DFT results

Compound & Space group & Case & Theory & Remark & Classical hole trapping barrier from configuration-coordinate potential energy curves, defect charge +1 before capture [eV] & Marcus-theory energy barrier to hole capture, initial charge +1 [eV] \\
\hline
monoclinic HfO2 & P21/c & C on O's site next to interstitial H, on the O site with 3 Hf neighbours at a mean 2.08 Å, net spin 1 μB at charge +2 and 0 μB at charge +1 & r2SCAN meta-GGA & it has rearranged away from the named sites; one charge is never the lowest (negative U); the host also self-traps holes; such barriers missed their lab check, and real ones can be far lower & 0.11 & 0.10 \\